Simulation summary

- β-silicon nitride in P6₃/m, #176, Al dopant on a Si site (Al_Si), energetically preferred configuration in each charge state: DFT (r2SCAN) (remark: the supercell may bias an open shell's anisotropy; not checked against measurements) lowest principal value of the force dipole tensor at defect charge q = 0 (positive when it dilates the crystal) 5.5 eV, median of the three elastic dipole tensor eigenvalues for the defect with charge 0 (positive when the crystal tends to expand) 7.1 eV, largest principal value of the elastic dipole tensor in charge state 0 (positive for lattice expansion) 9.9 eV
- interstitial H in amorphous In-Ga-Zn-O with an In:Ga:Zn atomic ratio of 5:1:6, average for O sites with 1 In, 1 Ga and 2 Zn nearest neighbors: DFT (r2SCAN) (remark: a learned potential made the glass; not checked against measurements) relative site energy versus the average O site (q = +1) 0.26 eV
- amorphous SiO₂ with 4.1 OH/nm², reaction O-H* + Hf(OiPr)4 → O-Hf(OiPr)3* + iPrOH (Hf(OiPr)4 = tetraisopropoxohafnium) at a full inhibitor layer of bis(dimethylamino)dimethylsilane (bound by SiMe2(NMe2)2 + H* → SiC4H12N* + C2H7N; 2.1 per nm²), less one molecule per cell,, A = 1.45 nm², P = 10 Pa: transition-state theory on ωB97M-V//r²SCAN+rVV10 (remark: not checked against measurements; an unconfirmed saddle; crowded by its periodic images; one patch of a glass that a learned potential made; the reference layer relaxed to a lower form; the separated products may be too high; the slab has a lower form; with estimated vibrations) log10 of the net turnover frequency in s⁻¹ at 150 °C, neglecting competing reactions 4.1, log10 of the net turnover frequency in s⁻¹ at 250 °C, neglecting competing reactions 4.1, log10 of the net turnover frequency in s⁻¹ at 350 °C, neglecting competing reactions 3.9
- gaseous VO2Cl, name: chlorodioxovanadium: binary-encounter-Bethe (BEB) theory on Hartree-Fock orbitals with an ωB97M-V threshold (remark: not checked against measurements; its ionization threshold is unsure; Hartree-Fock's electronic state may differ from DFT's) σ_max (total electron-impact ionization) 8.30 Å², electron energy at which the ionization cross section peaks 89 eV
- Be₂Ta in Fd3̄m, #227, r2SCAN-relaxed structure: PBEsol + Boltzmann transport with a constant mean free path (remark: the same calculation in r2SCAN missed its lab check; the mean Hall coefficient's sign depends on the scattering that is assumed) low-field Hall coefficient R_0 at T = 295 K -0.357 ×10⁻¹⁰ m³/C
- clean ruthenium (0001) surface, reaction [C2H3O2]* + Ru(dmbd)(CO)3 → [C2H3O2]Ru(dmbd)(CO)2* + CO (Ru(dmbd)(CO)3 = tricarbonyl(2,3-dimethylbutadiene)ruthenium) at a full inhibitor layer of acetic acid (bound by AcOH → C2H3O2* + ½ H2; 7.6 per nm²), less one molecule per cell,, in-plane cell area 1.57 nm²: r²SCAN+rVV10 (remark: not checked against measurements; from a constrained structure, not a true saddle; the true top may be higher) apparent barrier (transition state vs. separated reactants) 2.08 eV, activation energy E_a referenced to the adsorbed state 2.62 eV
- a-InGaZnO (In:Ga:Zn = 4:2:3), O atom (bonded to 3 In and 1 Zn; 3.45 Å from the defect) at an O vacancy (charge +2; the missing O was bonded to 3 In and 1 Ga; nearest metals In at 2.0 Å, In at 2.4 Å, In at 2.7 Å, Ga at 2.9 Å and In at 3.2 Å): DFT (r2SCAN) (remark: not checked against measurements; a learned potential made the glass; without the cell's charged background, about 0.2 eV higher per unit of positive charge; with the core hole its sign may differ) O 1s binding energy shift without final-state effects, relative to the O average in the defect-free film -0.25 eV, O 1s BE shift (initial state only, same atom, defective minus pristine) 0.08 eV
- N₂H₄/Mo(321) adsorption system: RPBE//rev-vdW-DF2 (remark: the same calculation in rev-vdW-DF2 missed its lab check on binding energies) Gibbs adsorption energy within the harmonic approximation at 200 °C and 10 Pa 0.13 eV, Gibbs adsorption energy within the harmonic approximation at 300 °C and 10 Pa 0.38 eV, Gibbs adsorption energy within the harmonic approximation at 400 °C and 10 Pa 0.63 eV
- an isolated pair of neutral Mg and Hg atoms, lowest electronic state found, relative to the separate atoms: scalar-relativistic LDA (remark: not checked against measurements) two-body interaction energy at 2 Å separation 2.376 eV, two-body interaction energy at 2.2 Å separation 0.958 eV, two-body interaction energy at 2.4 Å separation 0.265 eV, two-body interaction energy at 2.6 Å separation -0.059 eV, two-body interaction energy at 2.8 Å separation -0.195 eV, two-body interaction energy at 3 Å separation -0.238 eV
- free-standing (011) slab of polar orthorhombic (Pca21) HfO₂ with 8 cation layers, polar c axis, F⁻ adsorption on the positive face and H⁺ adsorption on the negative face, 1 of each per 37 Å² surface cell: HSE06 on r²SCAN+rVV10 geometries (remark: not checked against measurements; sensitive to the arrangement of H) ΔE_vac (P+ surface minus P− surface) 2.74 eV
- isolated neutral Ne–Rb atom pair, lowest-energy electronic solution found, vs. two non-interacting atoms: scalar-relativistic r²SCAN (remark: not checked against measurements) two-body interaction energy at 3 Å separation 0.051 eV
- Y3Ni4B4C3 in I4/mmm, r2SCAN structure: hybrid DFT (HSE06) product of bulk resistivity and electron mean free path for current along a, with constant mean free path 16.9 ×10⁻¹⁶ Ω m², (ρ₀λ)_c, constant mean free path 40.1 ×10⁻¹⁶ Ω m², ρ×λ figure of merit (constant mean free path, from the isotropic average of the conductivity tensor) 20.9 ×10⁻¹⁶ Ω m²
- La-substituted Pbca Hf₀.₅Zr₀.₅O₂ (antipolar orthorhombic), La/(all cations) = 6.25%, compensating O vacancy site fraction = 1.56%, coherent with the (001) plane of the polar phase at -1% biaxial strain, in its own most stable orientation, one SQS supercell (Hf₁₅Zr₁₅La₂O₆₃): r²SCAN+rVV10 (remark: not checked against measurements) ΔE relative to the polar Pca2_1 film -15.0 meV per formula unit
- beta-LiPb in Pm-3m: DFT-PBEsol (remark: the lattice has imaginary phonons at 295 K in one or more functionals) cell length a 3.5122 angstrom; vs experiment: a = 3.52 Å (CsCl type)
- aluminum arsenide, RTA, 300 K: PBEsol (partly with r²SCAN force constants) + Boltzmann transport (3- and 4-phonon and isotope scattering) phonon frequency at 10% cumulative lattice thermal conductivity 0.81 THz, phonon frequency at 50% cumulative lattice thermal conductivity 2.1 THz, phonon frequency at 90% cumulative lattice thermal conductivity 3.7 THz
- borosilicate glass with 4 B per 15 Si and one extra K atom, charge state +1, averaged over cells: PBEsol on r²SCAN geometries (remark: not checked against measurements; the glass is a bond-switching model; a lower path may be missing) overall barrier to travel 10 Å from the most stable position 0.77 eV
- silicon-rich hydrogenated amorphous silicon nitride (SiN:H) with 13% H (modelled as Si52N56H16), reaction Si-Si + H2O → Si-OH + H-Si of one molecule with one Si-Si bond, at one 2.26 Å bond picked for a low transition state, with the attacked Si bonded to 3 N and 1 Si, and the leaving Si to 3 N and 1 Si at angles of 96°, 109° and 122° to the bond: PBE0-D3(BJ) on r²SCAN+rVV10 geometries (remark: the same calculation in r2SCAN+rVV10 missed its lab check on reaction energies; the glass is a bond-switching model) energy change on reaction, starting from the free gas and the gas-free glass (negative when favoured) -1.18 eV
- substitutional Cl on the O site in amorphous In-Ga-O (In:Ga = 2:1), O site, originally CN = 3 with r(O–Ga) = 1.86, 1.94 Å and r(O–In) = 2.26 Å: DFT (r2SCAN) (remark: a learned potential made the glass; not checked against measurements; one site in one model) energy of reaction of ½Cl₂ with the oxygen vacancy of charge 0 to give a filled site of charge +1 (Fermi level at the bottom of the conduction band, negative if energetically favourable) -3.06 eV, energy of reaction of ½Cl₂ with the oxygen vacancy of charge +2 to give a filled site of charge +1 (Fermi level at the bottom of the conduction band, negative if energetically favourable) -1.28 eV
- gas-phase dissociation (SiMeCl2)2 → SiMeCl2 + SiMeCl2, parent molecule: 1,1,2,2-tetrachloro-1,2-dimethyldisilane: CCSD(T)//ωB97X-D3(BJ) (remark: not checked against measurements) D_0 3.43 eV
- AlMe2Cl adsorbed on bare Si(100), with buckled dimers (p(2×2)), coverage 0.85 per nm², reacted: split into AlCH3Cl (on Si) and CH3 (on Si), 1 Al-C bond opened: HSE06-D3//r²SCAN+rVV10 (remark: the same calculation in r2SCAN+rVV10 missed its lab check; counts from the monomer, though the vapour can be largely dimers; other products may be lower) reaction energy for chemisorption from the gas, with reaction at the surface (negative = exothermic) -2.88 eV
- electron-induced dipolar dissociation of gaseous GaCl₃(PH₃) into Cl⁻ and GaCl₂(PH₃)⁺: ωB97M-V//ωB97X-D3(BJ) (remark: not checked against measurements) thermochemical threshold E_th(0 K) 7.47 eV
- C in Fd-3m, Ni on C's site, net spin 0 μB at charge +2 and 1 μB at charge +1: hybrid DFT (HSE06) total mass-weighted distortion ΔQ (+2/+1) 1.03 amu^½ Å, max. atomic displacement, +2/+1 0.11 angstrom
- gas-phase reaction MoO2(iPr-amd)2 + NH3 → MoO2(NH2)(iPr-amd) + HiPr-amd, iPr-amd: N,N'-diisopropylacetamidinato: PBE0-D3(BJ) (remark: not checked against measurements) enthalpy of reaction at 298 K 47.5 kJ mol⁻¹, entropy of reaction at 298 K and 1 bar 83 J/(mol K)
- a-InGaZnO (In:Ga:Zn = 3:1:1), O atom (neighbours In at 2.07 Å (which has 3 O), Zn at 2.09 Å (4 O), In at 2.12 Å (5 O), In at 2.23 Å (6 O); 3.03 Å from the defect) at an O vacancy (charge +1; the missing O was bonded to 2 In and 1 Zn; nearest metals In at 1.5 Å, In at 2.5 Å, Zn at 2.7 Å, Ga at 3.2 Å and In at 3.5 Å): HSE06 on r²SCAN geometries (remark: not checked against measurements; a learned potential made the glass; this form is never the stable one in HSE06) ¹⁷O isotropic hfcc -61.0 MHz, principal ¹⁷O HFCC (smallest in magnitude) -45.7 MHz, ¹⁷O hyperfine principal value (intermediate in magnitude) -46.4 MHz, ¹⁷O hyperfine principal value (largest in magnitude) -90.8 MHz
- 4H-silicon carbide, Cr dopant on a C site (Cr_C), 4H, C(k) site, q = +1, 3 unpaired electrons, off-center Cr resembling an interstitial-vacancy pair, phonon-carrier scattering neglected, defect concentration 1×10²⁰ cm⁻³: HSE06 (partly with r²SCAN force constants) + T-matrix and Boltzmann transport (remark: the same calculation in r2SCAN missed its lab check on dopants that give free carriers; leaves out scattering by the defect's spin or reorientation; from a small supercell, whose images affect the defect strongly) average mass-only phonon-defect scattering rate at 2 THz 0.16 ns⁻¹, average mass-only phonon-defect scattering rate at 3 THz 0.93 ns⁻¹, average mass-only phonon-defect scattering rate at 4 THz 3.7 ns⁻¹, average mass-only phonon-defect scattering rate at 6 THz 44 ns⁻¹, average mass-only phonon-defect scattering rate at 8 THz 110 ns⁻¹, average mass-only phonon-defect scattering rate at 12 THz 45 ns⁻¹
- InGaZnO4 in P2/m, Zn on In's site, Ga and Zn ordered in rows, charge +1, spin 1, on the In site with 6 O at a mean 2.19 Å, about Cs symmetry, nucleus: Ga with 5 O at 1.87 to 2.16 Å, 3.92 Å from the atom with the most spin: hybrid DFT (HSE06) ⁶⁹Ga nuclear quadrupole coupling eQV_zz/h -7.97 MHz, quadrupole asymmetry parameter 0.86, atomic spin population (Voronoi partitioning) -0.002 electrons, s-orbital spin population in the atom's PAW sphere -0.001 electrons, p-orbital spin population in the atom's PAW sphere -0.001 electrons, integrated d spin density inside the atomic PAW sphere 0.001 electrons
- O vacancy in a-Ga₂O₃, mean across sites: HISS (remark: a learned potential made the glass; not checked against measurements; in r2SCAN it would probably ionise first at most sites; a larger cell would probably lower r2SCAN's barrier at most sites) minimum single-hop barrier for vacancy migration, q = 0 2.28 eV
- the reaction HCOOH* → CHOH* + O* on Rh(111) precovered with 9.9 CO per nm², 1.01 nm² cell: optB88-vdW//rev-vdW-DF2 (remark: the same calculation in rev-vdW-DF2 missed its lab check on clean surfaces' barriers; the barrier may be too high, as the path starts above the reactants' lowest state) energy barrier for the surface reaction from the adsorbed initial state 2.02 eV, activation barrier for the back reaction starting from separately adsorbed products 0.94 eV, transition-state energy relative to the gas-phase reactant 1.05 eV
- GeCl₄ on clean α-Al₂O₃(0001), molecularly adsorbed at 0.73 per nm²: HSE06-D3//r²SCAN+rVV10 (remark: not checked against measurements; at best metastable, as a reacted form is lower in r2SCAN+rVV10) ΔE_ads (negative means binding) -0.95 eV
- [Cu(C₆H₄O₂)₂]2− in water, square planar, doublet, ligand bound by 4 phenolic O; ligand, in any protonation state: catecholate: B3LYP-D4/C-PCM with no outer waters bond length from Cu to the ligand's phenolic O 1.954 Å
- zinc oxide, Mg–vacancy defect pair (Mg_Zn–V_Zn), charge +1, spin 3/2, about Cs symmetry, nucleus: O with 3 Zn at 2.01 to 2.02 Å, 3.63 Å from the atom with the most spin: r²SCAN on HSE06 geometries nuclear quadrupole coupling constant of ¹⁷O -6.98 MHz, atomic spin population (Voronoi partitioning) 0.580 electrons
- gaseous InClI2⁻, doublet, anion of: chlorodiiodoindium: ωB97X-D3(BJ) net Hirshfeld charge on the In atom 0.17 e, net Hirshfeld charge on the Cl atom -0.41 e, partial charge per I atom (Hirshfeld) -0.38 e, integrated spin density on the In atom (Hirshfeld partitioning) 0.61, integrated spin density on the Cl atom (Hirshfeld partitioning) 0.09, Hirshfeld spin on each I 0.15